Computed values

Crystal & Symmetry & System & Method & Remark & Result \\
\hline
MgSO₄ & Pmn2₁ & - & GGA-PBEsol & - & polycrystalline transverse sound velocity 3.859 km s⁻¹; θD^el 579.0 K \\
Sn4CdSeTe4 & R3m & on the lattice of Sn4GeSeTe4 & r²SCAN & - & mean nearest-neighbor separation 2.982 angstrom; ⟨dNN⟩ (Cd site, 6-fold coordination) 3.044 angstrom \\
AlLu₂CaO & P4/mmm & - & HSE12s & - & N(E) within ~0.2 eV of EF 0.425 states/eV per atom; Voigt–Reuss–Hill shear modulus 56.30 GPa; modulus of elasticity (Hill average) 135.3 GPa; second-order elastic constant C11 151.2 GPa; second-order elastic constant C12 60.31 GPa; second-order elastic constant C13 32.29 GPa \\
ScNb2Mn3 & P4/mmm & - & r²SCAN+SOC & - & N(E) within ~0.2 eV of EF 0.822 states/eV per atom; maximum spin magnetic moment on a single atom 3.329 μB; max. abs. orbital moment on a single atom 0.019 μB \\
ZnAgSO₄F & C2/c & on the lattice of NaZnSO4F & HSE & - & mean nearest-neighbor separation 1.685 angstrom; ⟨dNN⟩ (Ag site, 5-fold coordination) 2.435 angstrom \\
CsSnH & Ama2 & - & r²SCAN0 & - & theoretical Eg^dir 2.009 eV \\
ZnCd4Se5 & I-4 & - & r²SCAN+SOC & - & volume 27.5 Å^3/atom \\
Zr₂InN₃ & C2/m & - & LDA & - & N(E) within ~0.4 eV of EF 0.217 states/eV per atom \\
PtBaSi₃ & I4mm & - & r²SCAN & - & N(E) within ~0.4 eV of EF 0.316 states/eV per atom; ω_max(Γ) of the simulation cell 349.6 cm⁻¹ \\
Ti₂SnTe₆ & C2/m & - & rVV10 & - & E_f -0.44 eV/atom \\
CsZnI3 & Cmc21 & at 1.5 GPa & r²SCAN & - & a-axis length 8.300 angstrom; b lattice parameter 14.06 angstrom; unit cell dimension c 6.779 angstrom; mass density 4.861 g/cm³; mean nearest-neighbor separation 2.841 angstrom; d_min(Zn–first shell) 2.569 angstrom \\
NiPdGe & P4/nmm & -0.75% biaxial strain in the (110) plane & r²SCAN & - & N(E) within ~0.2 eV of EF 0.159 states/eV per atom; strain energy 1.536 meV per atom; mean in-plane normal stress in the tension-positive convention -2.479 GPa \\
Pt₂B & Pnnm & - & GGA-PBEsol & - & incompressibility 254 GPa \\
ordered K₀.₇₅Rb₀.₂₅ClF & Amm2 & - & HSE & doubtful: it includes the strain energy of another functional's geometry & ΔE_mix vs. I4/mmm RbClF and I4/mmm KClF 3.888 meV per atom \\
Zn4SnS5 & I4/mmm & - & r²SCAN & - & N(E) within ~0.2 eV of EF 0.148 states/eV per atom \\
Ta3NbC2Se4 & Cm & - & LDA & doubtful: it includes the strain energy of another functional's geometry & ΔE_mix vs. R3̄m Nb₂CSe₂ and R3̄m Ta₂CSe₂ -1.898 meV per atom \\
TaZrO₄F & P222₁ & - & GGA-PBEsol & - & total (electronic + ionic) dielectric constant 25.5 \\
Sr2NiCuSb2 & P-6m2 & +1.2% biaxial strain in the (0001) plane & GGA-PBEsol & without LO-TO splitting & highest Γ-point phonon frequency 199 cm⁻¹ \\
Ga₇N₃As₄ & R3 & - & PET-OMat-S (machine-learned potential) & - & volume 17.7 Å^3/atom \\
Sc₄NSe₃ & Cmmm & - & MACE-MPA-0 (machine-learned potential) & - & min. optical phonon freq. at Γ (imag. as negative) 93.13 cm⁻¹ \\
NbTlNa₂O₄ & I4̄2m & - & HSE & - & theoretical electronic band gap 4.57 eV \\
Fe₉Ge & C2/m & - & PET-OMat-S (machine-learned potential) & - & E_f -0.05 eV/atom \\
SrGeBr & R-3m & - & HSE & - & theoretical electronic band gap 0.21 eV \\
Cr₂MnSe₄ & P1̄ & - & HSE & doubtful & theoretical electronic band gap 1.47 eV \\